Calculated properties

HSE06 run on normal spinel MgAl2O4 finished: formation energy of the most stable exchange antisite pair = 0.54 eV
r2SCAN+rVV10 run on Rb2Ag2ZrSe4 (space group C222) finished: formation energy of the most stable exchange antisite pair = 2.10 eV
r²SCAN run on Nb2FeCo3 (space group P63/mmc) finished: formation energy of the most stable exchange antisite pair = 0.23 eV
r²SCAN run on Zr2GaN (space group P63/mmc) finished: formation energy of the most stable exchange antisite pair = 4.14 eV
r2SCAN+U run on normal spinel Mg2SnO4 (space group Fd-3m) finished: formation energy of the most stable exchange antisite pair = 1.59 eV
r²SCAN run on URhGa5 (space group P4/mmm) finished: formation energy of the most stable exchange antisite pair = 2.24 eV
r²SCAN run on LuAl3C3 (space group P63/mmc) finished: formation energy of the most stable exchange antisite pair = 3.52 eV
r²SCAN run on La6Rh3Au (space group Amm2), elements: metals finished: formation energy of the most stable exchange antisite pair = -0.07 eV
r²SCAN run on GaSiTe (space group R-3m) finished: formation energy of the most stable exchange antisite pair = 0.75 eV
r²SCAN run on Ag2MgIn2S5 (space group C2221), elements: metals finished: formation energy of the most stable exchange antisite pair = 0.35 eV
r2SCAN+rVV10 run on Sn2Te3 (space group R-3m) finished: formation energy of the most stable exchange antisite pair = 1.21 eV
r²SCAN run on Cu2CdGeTe2Se2 (space group Fmm2), elements: metals finished: formation energy of the most stable exchange antisite pair = 0.26 eV